| compound | symmetry | functional | net spin moment [μB/atom] |
|---|---|---|---|
| ZrMoO10P2 | P4/n | r2SCAN+rVV10 | 0.00 |